Computed values

Formula; Case; Functional; Remark; IIR per cell (E ⊥ surface) [km/mol]
α-cristobalite SiO2(101) with 4.9 single silanols per nm²; "band of the skeletal bend at C bonded to O and Ru (mixed with the skeletal bend at Ru bonded to seven C and O; skeletal bend at CH bonded to two C and Ru; the highest in wavenumber of 3 such; 2 modes per cell) at the reacting site after the step O-H* + RuCpEt(CO)2 → O-Ru(C5H5)(CO)2* + C2H6, 1.6 nm² cell"; DFT (PBEsol); "not checked against measurements; the product may have lower forms"; 18